Simulation summary

Sc2CoMoO6 [C2/m] by optB88-vdW => density of states N(E) averaged over approximately EF ± 0.2 eV 0.597 states/eV per atom, DOS spin polarization near EF 15.42 %, largest atomic spin magnetic moment 1.851 μ_B
TaVCN [Pmm2], +1.5% [100] uniaxial strain, lateral dimensions fixed by PBE => density of states N(E) averaged over approximately EF ± 0.2 eV 0.687 states/eV per atom, elastic strain energy 5.335 meV atom⁻¹, longitudinal stress in uniaxial tension (+) or compression (−) 11.16 GPa
HfPt3Si4 [Pm] by PBEsol => density of states N(E) averaged over approximately EF ± 0.2 eV 0.487 states/eV per atom
GeO2 [Fm-3m] by LDA (remark: doubtful) => density of states N(E) averaged over approximately EF ± 0.2 eV 0.018 states/eV per atom
TaWCSi [C2/m], +1.2% biaxial strain in the (001) plane by PBE => density of states N(E) averaged over approximately EF ± 0.2 eV 0.412 states/eV per atom
TiZrTaSe6, 2D slab, lattice fixed to that of HfZrTaSe6 by PBE (remark: doubtful) => density of states N(E) averaged over approximately EF ± 0.2 eV 0.508 states/eV per atom
Fe3Co2Ni [Cmmm] by PBE => density of states N(E) averaged over approximately EF ± 0.2 eV 1.010 states/eV per atom, DOS spin polarization near EF -72.10 %, largest atomic spin magnetic moment 2.745 μ_B
YAg2B2C [I4/mmm] by PBE => density of states N(E) averaged over approximately EF ± 0.2 eV 0.260 states/eV per atom
Pt4GeSi [P-6m2] by PBEsol => density of states N(E) averaged over approximately EF ± 0.2 eV 0.450 states/eV per atom
TaNbS5 [Pm] by PBE => density of states N(E) averaged over approximately EF ± 0.2 eV 0.573 states/eV per atom
Cd3BN3 [P4/mmm], +2% [100] uniaxial strain, lateral dimensions fixed by rev-vdW-DF2 => density of states N(E) averaged over approximately EF ± 0.2 eV 0.085 states/eV per atom
B2 ScCu [Pm-3m] by optB88-vdW => density of states N(E) averaged over approximately EF ± 0.2 eV 0.689 states/eV per atom, Fermi velocity averaged over the Fermi surface 4.798 10⁵ m/s, GH 39.37 GPa, Young's modulus E in the Hill approximation 103.4 GPa, C11 131.2 GPa, C12 72.95 GPa
ordered Hf0.5Ti0.5N [P-6m2], lattice fixed to that of HfZrN2 by PBEsol => density of states N(E) averaged over approximately EF ± 0.2 eV 0.313 states/eV per atom
ordered GaAs0.5Sb0.5 [P3m1], lattice fixed to that of In2AsSb by r2SCAN+D4 => density of states N(E) averaged over approximately EF ± 0.2 eV 0.049 states/eV per atom
fluorite-type LaH2 [Fm-3m] by TPSS => density of states N(E) averaged over approximately EF ± 0.2 eV 0.308 states/eV per atom, Fermi velocity averaged over the Fermi surface 5.252 10⁵ m/s
ordered Hf0.75Ti0.25C [P4/mmm] by PBEsol => density of states N(E) averaged over approximately EF ± 0.2 eV 0.145 states/eV per atom
ordered In0.5Al0.5As0.5Sb0.5 [P3m1], -3% [11-20] uniaxial strain, lateral dimensions fixed by r2SCAN => density of states N(E) averaged over approximately EF ± 0.2 eV 0.015 states/eV per atom
L21 Cu2CoSn by r2SCAN (remark: doubtful) => density of states N(E) averaged over approximately EF ± 0.2 eV 0.916 states/eV per atom, Fermi velocity averaged over the Fermi surface 3.062 10⁵ m/s, DOS spin polarization near EF -69.70 %
Au4GaPb [R3] by r2SCAN => density of states N(E) averaged over approximately EF ± 0.2 eV 0.349 states/eV per atom
HfZrCN [P4/mmm] by LDA => density of states N(E) averaged over approximately EF ± 0.2 eV 0.237 states/eV per atom, Fermi velocity averaged over the Fermi surface 8.444 10⁵ m/s
TiTaRu2 [Fm-3m] by LDA+SOC (remark: doubtful) => density of states N(E) averaged over approximately EF ± 0.2 eV 0.887 states/eV per atom
CaLaTi2O6 [Fm-3m], at 1.5 GPa by PBE => density of states N(E) averaged over approximately EF ± 0.2 eV 0.263 states/eV per atom
TiMo2 [Fmmm], under uniaxial strain of +1% in the [010] direction by PBE => density of states N(E) averaged over approximately EF ± 0.2 eV 1.063 states/eV per atom, Fermi velocity averaged over the Fermi surface 4.485 10⁵ m/s, elastic strain energy 0.833 meV atom⁻¹, longitudinal stress in uniaxial tension (+) or compression (−) 2.051 GPa
LaB6 [Pm-3m], [110], [001] shear strain component = +1.5% by PBE => density of states N(E) averaged over approximately EF ± 0.2 eV 0.136 states/eV per atom, elastic strain energy 0.687 meV atom⁻¹, τ 1.397 GPa
WReTe4 [P-6m2], lattice fixed to that of TiReTe4 by PBE => density of states N(E) averaged over approximately EF ± 0.2 eV 0.450 states/eV per atom
TiMoGe [P-62m] by LDA => density of states N(E) averaged over approximately EF ± 0.2 eV 0.885 states/eV per atom
ordered Ta0.5Nb0.5SSe [P3m1] by r2SCAN+rVV10 => density of states N(E) averaged over approximately EF ± 0.2 eV 0.814 states/eV per atom
Pt2Sb3 [P6_3/mmc] by PBE (remark: doubtful) => density of states N(E) averaged over approximately EF ± 0.2 eV 0.589 states/eV per atom
MoGeSi [I4mm], +2% (001) biaxial strain by PBEsol (remark: doubtful) => density of states N(E) averaged over approximately EF ± 0.2 eV 0.112 states/eV per atom
NiCu5Al2 [R-3m] by revTPSS => density of states N(E) averaged over approximately EF ± 0.2 eV 0.316 states/eV per atom
ordered Hf0.5Zr0.5N [P4/mmm], under uniaxial strain of -1% in the [100] direction by PBEsol+SOC => density of states N(E) averaged over approximately EF ± 0.2 eV 0.308 states/eV per atom, Fermi velocity averaged over the Fermi surface 9.996 10⁵ m/s
FeNi5 [P-3m1], at 2 gigapascals by WC => density of states N(E) averaged over approximately EF ± 0.2 eV 1.363 states/eV per atom, DOS spin polarization near EF -74.67 %, largest atomic spin magnetic moment 2.603 μ_B